First-principles data

* TiPt3S8 (space group P-3m1): r²SCAN+D3(BJ) formation enthalpy -0.8 eV atom⁻¹
* trigonal Sn2TaS3Te3 (space group P3m1): HSE06 (remark: doubtful: it includes the strain energy of another functional's geometry) formation enthalpy -0.3 eV atom⁻¹
* rhombohedral In3GaS3Se3 (space group R3): HSE06 formation enthalpy -0.6 eV atom⁻¹
* tetragonal Ti2Ru (space group P4/mmm): HSE06 (remark: doubtful: it includes the strain energy of another functional's geometry) formation enthalpy -0.6 eV atom⁻¹
* rhombohedral HgCd3ZnTe5 (space group R3m): SOGGA formation enthalpy -0.3 eV atom⁻¹
* rhombohedral HfSH2 (space group R3m): r2SCAN formation enthalpy -1.0 eV atom⁻¹
* Ag2ZnSnS3Se (space group P1): PET-MAD-S 1.6 (machine-learned potential) formation enthalpy -0.5 eV atom⁻¹
* monoclinic ZnCdAl2Ga2O8 (space group C2/m): r²SCAN+D3(BJ) formation enthalpy -2.3 eV atom⁻¹